Simulation summary

2-atom rhodium cluster supported on α-cristobalite SiO<sub>2</sub>(101) with Si-H groups at a coverage of 4.9 nm⁻², lowest form found, including any reaction with the surface
functional: HSE06+D3(BJ)//r2SCAN+rVV10
remark: the same calculation in r2SCAN+rVV10 missed its lab check; it reacts with the surface, and a lower structure may well be missing
energy gain per atom on clustering of isolated adatoms (positive if clustering is favorable): 0.65 eV
cluster binding energy per atom with respect to atoms in vacuum (> 0 if bound): 2.92 eV

6-atom antimony nucleus on the clean TiN(100) surface, lowest form found, unreacted with the surface
functional: GGA-PBEsol
remark: the same calculation in r2SCAN+rVV10 missed its lab check
energy gain per atom on clustering of isolated adatoms (positive if clustering is favorable): 0.17 eV
detachment energy of one atom to an isolated adatom: -0.01 eV
cluster binding energy per atom with respect to atoms in vacuum (> 0 if bound): 2.98 eV
E_4 + E_2 − E<sub>N</sub> (adsorbed clusters, N the total number of atoms): 0.37 eV
E_3 + E_3 − E<sub>N</sub> (adsorbed clusters, N the total number of atoms): 0.19 eV

Ta_5 on tetragonal W<sub>2</sub>N (β-Mo<sub>2</sub>N type), clean (001) surface, lowest form found, unreacted with the surface
functional: r2SCAN+rVV10
remark: this method missed its lab check; rests on an intact structure that is metastable against reacting with the surface; the slab's magnetism may be an artefact; the surface is metastable, as it has a lower form
energy gain per atom on clustering of isolated adatoms (positive if clustering is favorable): 0.84 eV
detachment energy of one atom to an isolated adatom: 1.02 eV
energy per atom above the bulk-metal reference: 0.75 eV
cluster binding energy per atom with respect to atoms in vacuum (> 0 if bound): 7.56 eV
E_3 + E_2 − E<sub>N</sub> (adsorbed clusters, N the total number of atoms): 1.96 eV

6-atom gold nucleus on the clean GaN(10-10) surface, lowest form found, unreacted with the surface
functional: HSE06+D3(BJ)//r2SCAN+rVV10
remark: the same calculation in r2SCAN+rVV10 missed its lab check; a larger cell may hold a lower, longer shape
energy gain per atom on clustering of isolated adatoms (positive if clustering is favorable): 0.84 eV
cluster binding energy per atom with respect to atoms in vacuum (> 0 if bound): 2.84 eV
E_4 + E_2 − E<sub>N</sub> (adsorbed clusters, N the total number of atoms): 0.73 eV

Ir_4 supported on β-Si<sub>3</sub>N<sub>4</sub> (10-10) with 4.5 NH<sub>2</sub> per nm² and 4.5 NH per nm², lowest form found, unreacted with the surface
functional: GGA-PBEsol
remark: the same calculation in r2SCAN+rVV10 missed its lab check; an atom lies within the surface; may include a change of the surface itself; rests on an intact structure that is metastable against reacting with the surface
energy gain per atom on clustering of isolated adatoms (positive if clustering is favorable): 1.90 eV
detachment energy of one atom to an isolated adatom: 3.31 eV

supported Ir_3 cluster on a (2×1)-reconstructed Si<sub>0.5</sub>Ge<sub>0.5</sub>(100) slab with fully H-capped dimers (one H on each of the two atoms), lowest form found, including any reaction with the surface
functional: GGA-PBEsol
remark: the same calculation in r2SCAN+rVV10 missed its lab check; may include a change of the surface itself; it reacts with the surface, and a lower structure may well be missing
energy gain per atom on clustering of isolated adatoms (positive if clustering is favorable): 1.02 eV
energy per atom above the bulk-metal reference: 0.73 eV
cluster binding energy per atom with respect to atoms in vacuum (> 0 if bound): 7.64 eV

a 3-atom Ti cluster on bare TiC(100), lowest form found, unreacted with the surface
functional: GGA-PBEsol
remark: the same calculation in r2SCAN+rVV10 missed its lab check
energy gain per atom on clustering of isolated adatoms (positive if clustering is favorable): 0.51 eV
detachment energy of one atom to an isolated adatom: 0.98 eV
energy per atom above the bulk-metal reference: 0.77 eV
cluster binding energy per atom with respect to atoms in vacuum (> 0 if bound): 5.06 eV

a 5-atom Ru cluster on bare α-MoO3(010), lowest form found, unreacted with the surface
functional: rev-vdW-DF2
remark: the same calculation in r2SCAN+rVV10 missed its lab check; may include a change of the surface itself
energy gain per atom on clustering of isolated adatoms (positive if clustering is favorable): 0.86 eV
energy per atom above the bulk-metal reference: 2.10 eV
cluster binding energy per atom with respect to atoms in vacuum (> 0 if bound): 5.06 eV
E_3 + E_2 − E<sub>N</sub> (adsorbed clusters, N the total number of atoms): 0.49 eV